Computed values

At the r2SCAN+rVV10 on rescaled rev-vdW-DF2 geometries level, S in place of one Ta atom 0.8 Å below the Si-terminated TaSi2(10-12) surface (S relaxes off the site) (remark: the same calculation in rev-vdW-DF2 missed its lab check on pure metals; metastable, as the impurity lies lower away from the site) shows an incorporation energy of S in place of Ta (vs. gaseous H₂S less H₂ for S, crystalline Ta for the removed atom) of 1.37 eV and a seg. energy (ref. like site at depth 4.2 Å, negative favors this site) of -3.06 eV.

At the r2SCAN-D4/SMD//B3LYP-D4 level, aqueous Si-O scission with OH⁻ as the etching species (Si(OH)₃-OSi(OH)₃ cluster for SiO₂) (associative pathway, 2 additional explicit waters, etchant concentration 1 mol/L) (remark: this method missed its lab check; the change with temperature is unreliable) shows a log₁₀(k_TST/s⁻¹) per bond (80 °C, [etchant] = 1 M) of 5.9.

According to harmonic transition-state theory on rev-vdW-DF2, the reaction SiH3OH* → SiH2OH* + H* on Ru(0001) (remark: this method missed its lab check on barriers; a bond is so stretched that an adsorbate may be little more than its pieces; it probably has a faster way to split; no saddle was found on the path; a reactant or product has no intact minimum) has a log10 of the backward rate constant in site⁻¹ s⁻¹ at 300 °C and unit coverages of 7.6.

According to r²SCAN, an O atom (bonded to 4 In; 3.38 Å from the defect) at interstitial H (charge -1; as a hydroxyl; nearest metals In at 2.6 Å, In at 2.7 Å, In at 2.7 Å, In at 2.8 Å and In at 2.9 Å) in In₂O₃ in the amorphous phase (remark: not checked against measurements; a learned potential made the glass; it may ionize in a larger cell; metals trap two of the electrons, and in HSE06 such forms are almost never as stable as charge +1; without the cell's charged background, about 0.2 eV higher per unit of positive charge; with the core hole its sign may differ) has an O 1s binding energy shift in the initial-state approximation, relative to the O mean in the pristine film of 0.41 eV and an O 1s binding energy shift without final-state effects, relative to the same atom in the absence of the defect of 0.05 eV.

According to r2SCAN+rVV10, antipolar orthorhombic (Pbca) Hf0.5Zr0.5O2 with Ce on 6.25% of the cation sites (clamped to the polar phase's (001) plane at -2% biaxial strain, in its own lowest orientation, one quasi-random Hf15Zr15Ce2O64 cell) (remark: not checked against measurements) has a ΔE relative to the polar Pca2_1 film of -42.2 meV per formula unit.

At the RPBE//r2SCAN+rVV10 level, the reaction 1/2 H2(g) → H(surface) on Pt(111) + 1.2 H/nm² (adsorbed on the bare surface) (lateral cell area of 0.80 nm²) (remark: r2SCAN+rVV10 missed its lab check; r2SCAN+rVV10's magnetism here may be an artefact) shows a mean energy of reaction for building up this coverage from zero of -0.41 eV.

At the r2SCAN ΔSCF on r2SCAN+rVV10 geometries level, a surface Hf atom (bonded to 5 O and F, and to Cl of the adsorbate; 3.2 Å below the adsorbate-free surface's top heavy atom) beside reacted MoO2Cl2 (split into ClMoO2 (on Hf and O) and Cl (on Hf)) on F/a-HfO₂ at 6.7 F atoms nm⁻² (adsorption density 0.84 nm⁻²) (remark: its lab check passed, but had no case like this; one small patch, and a learned potential made the glass; the surface is metastable, as it has a lower form; its calibration, in a metal, may not carry over; other products may be lower; less sure for a transition metal in a compound) shows a Hf 4f7/2 BE (vs. E_vac of the adsorbate-free surface, one-point calibration to experiment) of 22.15 eV.

According to r²SCAN, an O atom (bonded to 1 In, 1 Ga and 1 Zn; 2.67 Å from the defect) at interstitial H (charge -1; as H on metal; nearest metals Zn at 1.7 Å, In at 1.9 Å, Ga at 2.9 Å, In at 3.1 Å and Ga at 3.5 Å) in amorphous InGaZnO4 (cooled at 270 K/ps) (remark: not checked against measurements; a learned potential made the glass; usually not the lowest form at this charge; includes a lasting rearrangement of the glass; without the cell's charged background, about 0.2 eV higher per unit of positive charge; with the core hole its sign may differ) has an O 1s binding energy shift in the initial-state approximation, relative to the O mean in the pristine film of 0.26 eV and an O 1s binding energy shift without final-state effects, relative to the same atom in the absence of the defect of -0.20 eV.

At the r2SCAN+rVV10 on rescaled rev-vdW-DF2 geometries level, outward nitrogen transport at the (100)-oriented copper surface (N areal density 1.7 nm⁻², from the energetically preferred site 2.15–4.3 Å below the surface to that in the top 2.15 Å) shows an overall activation energy (no ZPE) of 1.00 eV.

According to r2SCAN+rVV10, a Ta atom (in Cl3HOTa; bonded to O and 3 Cl, and to 2 O of the surface) of the adsorbed product of the step O-TaCl4* + H2O → O-TaCl3(OH)* + HCl (earlier: TaCl5 binds at O-H and loses Cl as HCl) on α-cristobalite SiO₂(101) slab with single (Q3) silanols at a coverage of 4.9 nm⁻² (adsorption density 0.61 nm⁻²) (remark: the product may have lower forms) has a Ta–O bond length of 1.92 Å, a minimum bond distance r_min(Ta–Cl) of 2.26 Å, a longest Ta–Cl bond of 2.38 Å, a minimum Ta–O bond distance to the substrate of 1.88 Å, a d_max(Ta–O) to the surface of 2.38 Å and a vertical distance above the highest heavy atom of the adsorbate-free surface of 1.3 Å.

At the PBEsol (partly with r2SCAN force constants) + T-matrix and Boltzmann transport level, Mn on Si's site in zinc-blende GeSi (F-43m) (ordered model, neutral, 3 unpaired electrons, 1e20 defects/cm³) (remark: the same calculation in r2SCAN missed its lab check; leaves out scattering by the defect's spin or reorientation; rough, as its electronic state depends on the k-points; the real, disordered material conducts heat much less well) shows a κL (300 K, defect mass perturbation only) of 94.4 W m⁻¹ K⁻¹ and a LTC at 300 K with the defect modelled solely by changes in interatomic force constants of 26.1 W m⁻¹ K⁻¹.

According to GGA-PBEsol, carborundum (SiC) (P6₃mc) (4H, equibiaxial tensile strain in the (10-10) plane, out-of-plane stress relaxed) has an average biaxial true stress at 12% equibiaxial strain of 41.0 GPa and an average biaxial true stress at 14% equibiaxial strain of 43.5 GPa.